Calculated properties

At the r²SCAN level, Ti2TaAg (P4/mmm, no. 123) shows an average Bader charge of Ti of 1.00 e, an average Bader charge of Ta of -0.98 e and an average Bader charge of Ag of -1.03 e.
According to r²SCAN, C14 Laves phase ScTc2 (P63/mmc) has an average Bader charge of Sc of 1.56 e and an average Bader charge of Tc of -0.78 e.
At the r²SCAN level, HfPt5Au2 (I4/mmm, no. 139) shows an average Bader charge of Hf of 2.02 e, an average Bader charge of Pt of -0.40 e and an average Bader charge of Au of -0.01 e.
At the r²SCAN level, Mg2ZnGa9 (P4/mmm, no. 123) shows an average Bader charge of Mg of 1.58 e, an average Bader charge of Zn of 0.12 e and an average Bader charge of Ga of -0.36 e.